Fe5Pt2PdNi2 (P4/mmm), -1.2% biaxial strain in the (100) plane by MACE-MPA-0 (machine-learned potential) → total energy per atom referenced to zero strain 4.438 meV per atom, average of the two in-plane principal stresses (tension taken as positive) -4.513 GPa
scheelite-type rubidium perrhenate, +2% equibiaxial strain in (100) by GGA-PBEsol → total energy per atom referenced to zero strain 1.244 meV per atom, average of the two in-plane principal stresses (tension taken as positive) 0.527 GPa
L1₁-ordered PtCu, +1.6% equibiaxial strain in (10-10) by PET-OMAD-S (machine-learned potential) → total energy per atom referenced to zero strain 6.835 meV per atom, average of the two in-plane principal stresses (tension taken as positive) 4.972 GPa
Al2B6N5P3 (P3m1), +1% uniaxial strain along [1-100] by GGA-PBEsol → total energy per atom referenced to zero strain 0.985 meV per atom, uniaxial stress (+ tensile, − compressive) 3.167 GPa